LDA (VWN) gives YScC in No. 10 (remark: doubtful: it includes the strain energy of another functional's geometry) an energy of mixing from Y2C and Sc2C in the R-3m structure of 18.93 meV/atom.

LDA (VWN) predicts that YSc3C2 in No. 166 (remark: doubtful: it includes the strain energy of another functional's geometry) has an energy of mixing from Y2C and Sc2C in the R-3m structure of 17.45 meV/atom.